Formula	Functional	Segregation energy normalized by the number of defects [eV]	GB energy [J m-2]	GB expansion e<sub>GB</sub> [Å]
Ru (11-23) GB with a vacancy at the open site (2× supercell)	PET-MAD (a learned potential)	-0.976	2.00	0.336